Computed values

bare (110)-oriented tungsten surface, C atom (bonded to H, N and 2 C; one of 2 alike) of intact adsorbed SiH3(NiPr2), adsorbed at a surface density of 0.88 × 10¹⁴ per cm²
functional: RPBE ΔSCF on r2SCAN+rVV10 geometries
remark: not checked against measurements; partly dissociated, with a bond stretched by over 18%; at best metastable, as a reacted form is lower; the hole is probably overscreened in this small cell; a charge-transfer final state, so the main line may lie higher
core-level C 1s binding-energy shift (relative to C bonded to H, N and 2 C in gaseous SiH3(NiPr2), after adding the adsorbate-free surface's work function): -0.81 eV

Ti–O bond cleavage in Ti(OH)₃-OTi(OH)₃ (a cluster model of TiO₂) by HF₂⁻ in aqueous solution, 2 additional explicit water molecules, 1 M etchant, pathway in which the metal first binds the incoming group
functional: ωB97M-V/SMD//B3LYP-D4
remark: this method missed its lab check; includes the metal's uptake of water; the metal may hold too few waters; forms with a further bridge, which can be much lower, were left out
relative Gibbs energy of the post-reaction complex (25 °C, separated reactants as zero): -30.3 kJ mol⁻¹

a-In–Ga–Zn–O with cation ratio In:Ga:Zn = 2:1:3, O atom (bonded to 1 In, 1 Ga and 2 Zn; to 1 In and 2 Zn without the defect; 2.61 Å from the defect) at interstitial H (charge -1; as H on metal; nearest metals Zn at 1.6 Å, Zn at 1.7 Å, Ga at 2.5 Å, Zn at 2.5 Å and Ga at 3.0 Å)
functional: LAK on r2SCAN geometries
remark: such values missed their lab check; a learned potential made the glass; usually not the lowest form at this charge
NQCC C_Q for ¹⁷O: -1.92 MHz

perovskite SrTiO3 with 1 La for Sr and 1 Al for Ti in 4 formula units, lowest arrangement found, (001) film clamped to the lattice of SrRuO3, space group P1, pseudocubic axes a ≤ b
functional: LDA
remark: the same calculation in r2SCAN+rVV10 missed its lab check; for one orientation of the dopants; the cell is polar, so this may be a frozen ferroelectric's response; r2SCAN+rVV10 missed a lab check of how strain shifts anatase's soft mode; omits the quantum motion that keeps real SrTiO3 non-polar
wavenumber of the soft transverse optical phonon polarised along c: 284 cm^-1

bare (110)-oriented molybdenum surface, C atom (in C8H20N2Si; bonded to H, N and C, and to 3 Mo of the surface) of reacted SiH2(NEt2)2 (split into C8H21N2Si (on Mo) and H (on Mo)), adsorbed at a surface density of 0.65 × 10¹⁴ per cm²
functional: r2SCAN on r2SCAN+rVV10 geometries
remark: other products may be lower
Bader atomic charge q(C) in the electronic ground state: -0.03 e
Bader charge of C with the core hole (hole charge included): -0.80 e
ΔN_Bader of the adsorbate (core-hole state minus ground state, overestimates charge transfer): 0.73

bromine-doped 2H-MoS₂ (P63/mmc) at a doping level of 5.8×10²⁰ atoms/cm³ (1.56% S-site substitution), bulk, supercell with neutral dopants, fixed undoped r2SCAN+rVV10 lattice, Wyckoff site symmetry m, spin-orbit coupling omitted
functional: r2SCAN on r2SCAN+rVV10 geometries
remark: not checked against measurements
calculated band gap Eg of the undoped host: 1.030 eV

Al(Me-amd)(C2H5)2 adsorbed on Al-terminated Ni2Al3(10-11), Me-amd: N,N'-dimethylacetamidinate
functional: detailed balance with unit sticking on optB88-vdW//rev-vdW-DF2
remark: the same calculation in rev-vdW-DF2 missed its lab check on binding energies
desorption rate constant at 200 °C, log10(k/s⁻¹): -3.4
desorption rate constant at 300 °C, log10(k/s⁻¹): 1.1
desorption rate constant at 400 °C, log10(k/s⁻¹): 4.2

monoclinic HfO2 (P21/c), Mg on Hf's site next to W on Hf's site, charge -1, spin 1/2, about C1 symmetry, nucleus: Mg with 7 O at 2.04 to 2.46 Å, part of the defect, 3.19 Å from the atom with the most spin
functional: DD-PBE0 on HSE06 geometries
remark: the isotropic part lacks core polarization
²⁵Mg Fermi contact term a_iso: -1.78 MHz
axial component b of the ²⁵Mg hyperfine tensor (A∥ = A_iso + 2b): -0.19 MHz

cubic yttria, oxygen-site chlorine (Cl_O), μ_tot(q = 0) = 1 μB, μ_tot(q = -1) = 2 μB
functional: HSE06 + one-dimensional multiphonon theory
remark: the carrier changes its orbital on the way; such values missed their lab check badly, and real capture can be far faster
σn (direct multiphonon, 300 K, q = 0): 9.9e-16 cm²
σn (direct multiphonon, 150 K, q = 0): 2.4e-16 cm²
σn (direct multiphonon, 450 K, q = 0): 2e-15 cm²
nonradiative electron capture coefficient at 300 K, direct multiphonon emission, for a center initially in charge state 0: 1.6e-08 cm³/s
thermal activation energy of σn near 300 K, electron capture at q = 0: 0.05 eV

6-cation-layer rutile (P42/mnm) TiO₂(110) slab in vacuum, 2×1 lateral cell (38 Å²), no adsorbates, 1 substitutional La at Ti sites and 1 H_i, dopants in cation layer 1 from the surface
functional: r2SCAN+rVV10
remark: not checked against measurements
mean doping-induced bond-vector change in cation layer 1 from the dopant-side face: 0.46 angstrom
mean doping-induced bond-vector change in cation layer 2 from the dopant-side face: 0.10 angstrom
mean doping-induced bond-vector change in cation layer 3 from the dopant-side face: 0.03 angstrom
mean doping-induced bond-vector change in cation layer 4 from the dopant-side face: 0.01 angstrom
mean doping-induced bond-vector change in cation layer 5 from the dopant-side face: 0.01 angstrom
mean doping-induced bond-vector change in cation layer 6 from the dopant-side face: 0.00 angstrom

3C-SiC (F-43m) with Tl on 3.12% of the C sites (1.5×10²¹ cm⁻³), periodic array of neutral dopants, at the undoped r2SCAN lattice, no spin-orbit coupling
functional: LAK on r2SCAN geometries
remark: not checked against measurements
calculated mean energy of the lowest majority-spin impurity band in the gap above the valence band edge: 1.45 eV
calculated onset of the lowest majority-spin impurity band in the gap relative to E_VBM: 1.30 eV
calculated top of the lowest impurity band in the majority-spin channel in the band gap, measured from the valence band maximum: 1.89 eV
fractional occupation of the lowest-energy majority-spin impurity band in the gap: 100 %
share on Tl of the lowest majority-spin impurity band in the gap: 31 %
Tl neighbor projection of the lowest majority-spin in-gap impurity band: 26 %

a-In–Ga–Zn–O with cation ratio In:Ga:Zn = 3:2:1, In atom (neighbours O at 2.05, 2.11, 2.11, 2.13 and 2.28 Å; nearest metal Ga at 2.84 Å; 2.27 Å from the defect) at an O vacancy (charge +2; the missing O was bonded to 1 In, 2 Ga and 1 Zn; nearest metals In at 2.3 Å, Ga at 2.3 Å, Ga at 2.4 Å, Zn at 2.9 Å and Ga at 3.0 Å)
functional: HSE06 ΔSCF on r2SCAN geometries
remark: not checked against measurements; a learned potential made the glass; without the cell's charged background, about 0.2 eV higher per unit of positive charge
EB(In 3d) − ⟨EB(In 3d, defect-free film)⟩: 0.54 eV

Si(100)-(2×1) with the dangling bond of each dimer atom saturated by H, band of the rock of CH3 bonded to O (4 modes per cell) at the reacting site after the step Si-H* + SiPh(OMe)3 → Si-SiPh(OMe)2* + MeOH, simulation cell of 1.2 nm²
functional: PBEsol
remark: not checked against measurements; the product may have lower forms; rough, from few k-points
total in-plane IR intensity per cell (both components added): 270 km/mol

Co at the Σ3 (112)[1-10] symmetric tilt grain boundary in fcc Cu, substituting for Cu, 6.39 solute atoms per nm²
functional: PBEsol
remark: the solute's site lies off the boundary plane
Co solute magnetic moment: 1.46 Bohr magnetons

unpassivated germanium (100) in the p(2×2) tilted-dimer structure, C atom (bonded to H, 2 C and Co; one of 5 alike) of intact adsorbed CoCp(CO)2, adsorbed at a surface density of 0.78 × 10¹⁴ per cm²
functional: PBEsol ΔSCF on r2SCAN+rVV10 geometries
remark: its lab check passed, but had no case like this; less sure, as electrons probably drifted into a level that the hole pulls down
C 1s BE (vs. E_vac of the adsorbate-free surface, one-point calibration to experiment): 290.42 eV

sphalerite-type ZnS(110) with a 2:1 mix of molecular and dissociated (SH + H) H₂S, totaling one molecule per surface Zn, band of the scissor of SH2 bonded to Zn (4 modes per cell), simulation cell of 1.2 nm²
functional: r2SCAN+rVV10
remark: not checked against measurements
absolute IR intensity A per cell (E-field perpendicular to the surface): 3.1 km/mol

OH-terminated β-Ga₂O₃(010) with 5.8 terminal OH/nm² plus 5.8 bridging OH/nm², reaction O-In(NMe2)2* + H2O → O-In(NMe2)(OH)* + HNMe2 (co-reactant's ligand exchange; following O-H* + In(NMe2)3 → O-In(NMe2)2* + HNMe2; the grafted In is bonded to one O and two OH of the surface), surface supercell of 1.37 nm²
functional: ωB97M-V//r2SCAN+rVV10
remark: not checked against measurements; other bonds change too
E_rxn (separated products vs. separated reactants): 0.06 eV
E_des (product): 1.23 eV

reaction Rh(cod)(Cp)* → Rh(cod)* + (Cp)* on Rh(211) precovered with 7.9 NH per nm², 1.78 nm² cell, cod: 1,5-cyclooctadiene
functional: RPBE//rev-vdW-DF2
remark: the reactant is unbound in this method, so this means little
forward activation barrier from the adsorbed reactant: 3.55 eV

α-cristobalite SiO₂(101) with a single-silanol density of 4.9 nm⁻², band of the bend of OH bonded to Si (mixed with the Si-O stretch of OH bonded to Si; 2 modes per cell) at the reacting site before the step O-SiMe3* + GaMe3 → O-GaMe2* + SiMe4 (earlier: SiMe3(NMe2) binds at O-H and loses NMe2 as HNMe2), simulation cell of 1.6 nm²
functional: rev-vdW-DF2
remark: such values missed their lab check in r2SCAN+rVV10
harmonic vibrational frequency (intensity-weighted average): 879 cm^-1

single Al atom adsorbed at a close-packed step of Ir(100)
functional: r2SCAN+rVV10
minimum Ir distance at the step's foot: 2.51 angstrom
Bader partial charge at the base of the step: 1.74 e
unsigned Hirshfeld atomic spin moment at the foot of the step: 0.00 Bohr magnetons

a shorted capacitor of tetragonal (P4mm) PbTiO3 (001) on SrO-ended SrRuO3(001) and under Au(001), 17 cation planes thick, ending in TiO2, cubic perovskite SrRuO3 and fcc Au strained to fit the film, abrupt single-domain model, polarized away from the top interface, reached by spontaneous reversal from the opposite polarity, planes counted from the interface that the polarization points away from
functional: r2SCAN+rVV10
remark: not checked against measurements; the top electrode is strained by up to 5.7%
out-of-plane polar offset Δz(cation–anion) at cation plane 7: 0.23 angstrom
out-of-plane polar offset Δz(cation–anion) at cation plane 8: 0.28 angstrom
out-of-plane polar offset Δz(cation–anion) at cation plane 9: 0.23 angstrom
out-of-plane polar offset Δz(cation–anion) at cation plane 10: 0.28 angstrom
out-of-plane polar offset Δz(cation–anion) at cation plane 11: 0.23 angstrom
out-of-plane polar offset Δz(cation–anion) at cation plane 12: 0.28 angstrom

m-zirconium dioxide, nitrogen-yttrium pair (N_O–Y_Zr), charge +3, at a 3-fold site of O, C1 symmetry, local vibrational mode: the highest of 2
functional: RPBE at r2SCAN's lattice
remark: its lab check passed, but had no case like this
harmonic vibrational wavenumber: 1089 cm^-1

a-In–Ga–Zn–O with cation ratio In:Ga:Zn = 1:4:1, O atom (bonded to 3 Ga and 1 Zn; 3.91 Å from the defect) at an O vacancy (charge +2; the missing O was bonded to 1 In and 3 Ga; nearest metals Ga at 2.1 Å, Ga at 2.2 Å, Ga at 2.3 Å, In at 2.5 Å and Ga at 3.1 Å)
functional: LAK on r2SCAN geometries
remark: such values missed their lab check; a learned potential made the glass; includes a lasting rearrangement of the glass
NQCC C_Q for ¹⁷O: 2.10 MHz

dissociation of adsorbed CF₃ into adsorbed CF₂ and F on Pt(111)
functional: rev-vdW-DF2
d(C–F) at the transition state for the bond being cleaved: 2.24 angstrom
ν_imag of the transition state (magnitude, slab frozen): 89 cm^-1
q_Bader(ads) at the TS: -0.41 e
zero-point energy correction to the forward activation energy: -0.04 eV

β-silicon nitride, oxygen-oxygen pair (O_N–Oᵢ), at the N site with 3 Si neighbors (average distance 1.74 Å), spin moment 1 μB in the -2 charge state and 0 μB in the -3 charge state
functional: DD-r2SCAN
remark: one charge is never the lowest (negative U); one vibration describes it poorly; such values missed their lab check
S (q = -2, from the q = -3 geometry): 36
accepting-mode phonon energy ħΩ for charge state -2, along the -2/-3 configuration coordinate: 51 meV
S (q = -3, from the q = -2 geometry): 40
accepting-mode phonon energy ħΩ for charge state -3, along the -2/-3 configuration coordinate: 44 meV
spectral width of the emission at T = 0 K (h⁺ capture, initial q = -3): 0.51 eV

bare tetragonal SrTiO3(001), TiO2-ended, etch step CHF3(g) → CHF2 (on 1 O and 1 Ti) + F (on 1 Ti) (CHF3 breaking its C-F bond), 1.21 nm² cell
functional: r2SCAN+rVV10
zero-point correction to the activation barrier from the adsorbed state: -0.06 eV
ZPE correction to the transition-state energy (vs. separated reactants): -0.03 eV
ΔZPE_ads (before reaction): 0.03 eV
zero-point energy correction to the reaction energy, from separated reactants to product: 0.02 eV

in-plane migration of the N interstitial along the Σ3 (112)[1-10] symmetric tilt boundary of CsCl-structure IrAl
functional: RPBE
remark: not checked against measurements
segregation energy relative to the same defect in bulk IrAl (negative = favourable): -1.60 eV

substitutional Ni on a top-layer Ti site of the Si/Ti-terminated C54 TiSi₂(131) surface, cell edges a₀ < b₀ < c₀
functional: rev-vdW-DF2
remark: this method missed its lab check on pure metals
energy change on replacing one Ti with Ni (solid Ti and ferromagnetic solid Ni reservoirs): -0.02 eV
segregation energy relative to the equivalent site 4.6 Å below the surface (negative if this site is favored): -1.78 eV

fluorine segregated at the Ir(111)∥N-terminated wz-AlN(000-1) coincidence interface, solute coverage 1 atom per 0.77 nm², 4:3 coincidence cell, 30° rotation, AlN strained 1% and 1%
functional: RPBE
remark: the same calculation in r2SCAN missed its lab check; an idealized interface, with no sites tried inside the AlN; a lower, rearranged form isn't counted; a lower, rearranged form on a fracture surface isn't counted; the fracture surfaces are metastable
Rice-Wang change in work of separation per solute atom, solute on the Ir fracture surface (negative if embrittling): -1.89 eV

adsorbed NiCl₂ on Si-terminated NiSi₂(111) carrying 8.7 pre-adsorbed Cl per nm², A = 1.15 nm²
functional: rev-vdW-DF2
remark: the surface itself rearranges
net charge of the adsorbed species by Bader analysis: -1.27 e
ΔWF on adsorption: -0.15 eV
maximum harmonic vibrational wavenumber of the adsorbate: 319 cm^-1

O vacancy in amorphous In–Nb–O with a cation ratio In:Nb of 5:1, site-averaged (3 sites), O site coordinated by 1 In + 1 Nb, EF = E_CBM, reference ½O₂
functional: HSE06
remark: a learned potential made the glass; not checked against measurements; single trapped electrons weren't searched, and may be lower in hybrids
formation energy of the defect in the +2 charge state: 2.91 eV

4H-silicon carbide (P6₃mc), silicon-site osmium (Os_Si), 4H polytype, charge +1, spin 1/2, on the quasi-cubic site of Si, about Cs symmetry, nucleus: Si with 4 C at 1.87 to 1.91 Å, 3.09 Å from the atom with the most spin, mean of 2 alike
functional: PBEsol on HSE06 geometries
remark: the isotropic part lacks core polarization
Si-29 contact hyperfine constant: -36.5 MHz
anisotropic ²⁹Si hyperfine constant b (A∥ = a + 2b): -3.95 MHz